Calculated properties

## Cu2PdSn in P21/m, (010) surface, 4.4 Å film
DFT (r2SCAN) results
surface energy per unit area: 1.0 J m⁻²

## theta-Al2Cu in I4/mcm, (101) surface, 7.5 Å film
DFT (PBEsol) results
surface energy per unit area: 1.3 J m⁻²

## Al1 Ga1 In3 P5(010) slab in Cm, film 6.0 angstroms in thickness
r²SCAN+rVV10 results
surface energy per unit area: 1.0 J m⁻²

## Ag1 Au1 Sn2(101̄0) slab in P3̄m1, film 11.2 angstroms in thickness
DFT (PBE) results
remark: doubtful: it includes the strain energy of another functional's geometry
surface energy per unit area: 0.7 J m⁻²

## Al1 O3 Y1(112̄0) slab in P3m1, film 9.9 angstroms in thickness
DFT (PBEsol) results
surface energy per unit area: -0.1 J m⁻²

## Al3 As2 N1(100) slab in I4̄m2, film 3.8 angstroms in thickness
revTPSS results
remark: doubtful: it includes the strain energy of another functional's geometry
surface energy per unit area: 0.6 J m⁻²

## As1 Ga1 In2 Sb2(010) slab in Imm2, film 5.7 angstroms in thickness
DFT (r2SCAN) results
surface energy per unit area: 0.3 J m⁻²

## Co1 Fe1 Pd1(100) slab in I4mm, film 5.6 angstroms in thickness
PET-OMat-S (machine-learned potential) results
surface energy per unit area: 1.8 J m⁻²

## TaNbN2 in Imm2, (010) surface, 8.6 Å film
DFT (PBE) results
surface energy per unit area: 3.1 J m⁻²

## chalcopyrite magnesium germanium arsenide(110) slab, film 8.4 angstroms in thickness
DFT (r2SCAN) results
remark: doubtful: it includes the strain energy of another functional's geometry
surface energy per unit area: 0.7 J m⁻²

## TiZrCN in P4/mmm, (110) surface, 6.7 Å film
DFT-LDA results
remark: doubtful: it includes the strain energy of another functional's geometry
surface energy per unit area: 1.7 J m⁻²

## C1 N2 Nb2 Ti1(110) slab in I4mm, film 8.8 angstroms in thickness
MACE-MPA-0 (machine-learned potential) results
surface energy per unit area: 1.4 J m⁻²

## Cu2Sb-type MnAlGe in P4/nmm, (001) surface, 17.5 Å film
DFT-LDA results
remark: doubtful: it includes the strain energy of another functional's geometry
surface energy per unit area: 1.7 J m⁻²

## θ-alumina(100) slab, film 22.9 angstroms in thickness
DFT (PBEsol) results
surface energy per unit area: 0.8 J m⁻²
experiment: Al2O3 (phase not stated): mean surface energy 0.905 J/m² (face)

## Pb2SSe in R-3m, (11-20) surface, 6.5 Å film
optB88-vdW results
remark: doubtful: it includes the strain energy of another functional's geometry
surface energy per unit area: 0.7 J m⁻²

## lautite (CuAsS) in Pnma, (001) slab, film 10.7 angstroms in thickness
PET-MAD-S 1.6 (machine-learned potential) results
surface energy per unit area: 1.1 J m⁻²